First-principles data

Measurements on unstrained Fe (fcc, Fm-3m) find an ordered moment of 0.7 μB (for Fe, metastable fcc phase).
Q: What does MS-B86bl give for gamma-Fe (uniaxial [110] strain of -1%)?
A: The density of states within about 0.2 eV of the Fermi energy is 0.910 states/eV per atom, the mean carrier speed at the Fermi energy is 4.067 10⁵ m/s, the spin polarization near EF is -56.61 %, the maximum local spin moment is 2.661 μB, the strain energy is -28.97 meV/atom and the uniaxial stress σ (positive in tension) is 9.053 GPa.

Task: estimate the HSE06 result for NaH3NBr (space group P2_1, no. 4).
Answer: calculated bandgap energy 5.33 eV

Task: estimate the optB88-vdW+U+SOC result for CaCu2Al (space group R-3m, no. 166).
Answer: density of states within about 0.2 eV of the Fermi energy 0.455 states/eV per atom

Task: estimate the HSE06 result for C10H14O4Pt (space group P-1, no. 2) (+0.5% (001) biaxial strain).
Answer: calculated bandgap energy 3.54 eV

Task: estimate the MACE-MPA-0 (machine-learned potential) result for ordered K2PtTe1.5Se0.5 (space group Cm, no. 8) (+1.6% (100) biaxial strain).
Answer: average volume per atom 32.9 Å³/atom

Q: What does PBEsol give for BaAg2SiSe2Te2 (space group Fmm2, no. 42)?
A: The calculated bandgap energy is 0.20 eV.

Task: estimate the r2SCAN result for BaTa2As2O11 (space group R-3m) (+3% shear strain between [1-100] and [11-20]).
Answer: conduction-band effective mass 0.68 mₑ

Task: estimate the PBEsol result for Mg2Hg3S4Se (space group Imm2).
Answer: formation energy -0.65 eV per atom

Q: What does r2SCAN+D3(BJ)-ATM give for C4H2N4S4 (space group C2/c) (at 3 GPa)?
A: The conduction-band effective mass is 2.46 mₑ.

Task: estimate the r2SCAN result for SrTlB2O6 (space group R-3, no. 148).
Answer: density of states within about 0.2 eV of the Fermi energy 0.483 states/eV per atom

Q: What does LAK give for HfTi2PdNi3Sb4 (space group Pm, no. 6)?
A: The density of states within about 0.4 eV of the Fermi energy is 0.407 states/eV per atom.

Task: estimate the mBEEF result for Ce2FeRuSi2 (space group P-4m2, no. 115) (remark: doubtful).
Answer: total magnetic moment per atom 0.25 μ_B/atom

Q: What does PET-OMAD-S (machine-learned potential) give for PdTe (space group P6_3mc, no. 186) (remark: doubtful: it relaxed to a cell whose proportions differ from the given one's by over 8%)?
A: The energy relative to the P63/mmc phase is 274.2 meV/atom.

Task: estimate the HSE06 result for Cs2LaInI6 (space group P4/mmm, no. 123).
Answer: calculated bandgap energy 0.00 eV

Q: What does revTPSS give for Ti5Pt4NiGe5 (space group R3m, no. 160)?
A: The conduction-band effective mass is 1.98 mₑ.

Task: estimate the HSE06 result for PdSiSe3 (space group C2/m, no. 12) (uniaxial [100] strain of -2%).
Answer: calculated bandgap energy 1.81 eV

Q: What does r2SCAN give for ScAuPb5 (space group P4/mmm, no. 123)?
A: The average volume per atom is 28.2 Å³/atom.

Q: What does r2SCAN give for Ga2Bi2Se5 (space group P-3m1, no. 164)?
A: The density of states within about 0.2 eV of the Fermi energy is 0.177 states/eV per atom.

Q: What does PBEsol give for TiCuAl2 (space group P4/mmm, no. 123)?
A: The calculated bandgap energy is 0.00 eV.

Task: estimate the OFR2 result for ordered YPt2In0.5Ga0.5 (space group P-3m1, no. 164).
Answer: density of states within about 0.2 eV of the Fermi energy 0.514 states/eV per atom

Q: What does r2SCAN give for CsCoCl3 (space group P63/mmc) (+2.25% biaxial strain in the (0001) plane)?
A: The lattice strain Δd/d0 of the (0001) planes is -0.950 %.

Task: estimate the MACE-MPA-0 (machine-learned potential) result for Mn6Al2O (space group P-3m1).
Answer: compression modulus 64 GPa

Task: estimate the r2SCAN+D3(BJ) result for C6H8N2O2 (space group P2_1/c, no. 14) (-1.2% (001) biaxial strain).
Answer: maximum distance from N to its first-shell neighbors 1.370 Å

Task: estimate the PBEsol result for EuTaS4 (space group C2/c, no. 15).
Answer: density ρ 5.910 g/cc, average distance from each atom to its closest neighbor 2.451 Å, lattice parameter along the a axis 7.770 Å, unit-cell parameter b 13.42 Å, c-axis length 6.023 Å and conventional-cell β 124.4 °

Task: estimate the r2SCAN result for MgInVCl6 (space group P312, no. 149).
Answer: total magnetic moment per atom 0.22 μ_B/atom

Task: estimate the r2SCAN result for Pd2Cu2Sn (space group C2/m, no. 12) (+2% (001) biaxial strain).
Answer: calculated bandgap energy 0.00 eV

Task: estimate the rSCAN result for Cs4BeAsP (space group R3m, no. 160).
Answer: average volume per atom 42.4 Å³/atom

Q: What does LDA give for CsRbPtC2 (space group P3m1, no. 156)?
A: The orientationally averaged effective hole mass (harmonic average) is 0.342 mₑ.

Q: What does HSE06 give for CsMnFeO6 (space group P312)?
A: The maximum local spin moment is 2.885 μB.

Task: estimate the r2SCAN+D3(BJ) result for C4H12Br6O4Ta2 (space group P-1).
Answer: lowest zone-centre optic mode frequency (negative when imaginary) 28.54 cm-1

Task: estimate the LDA result for Nb2NiPt (space group P2/m, no. 10) (-0.75% (001) biaxial strain).
Answer: calculated bandgap energy 0.00 eV

Q: What does r2SCAN+D3(BJ) give for Pd4In3Sn3 (space group P2/m) (remark: doubtful: it includes the strain energy of another functional's geometry)?
A: The energy relative to the P2/c ordering is -2.135 meV/atom.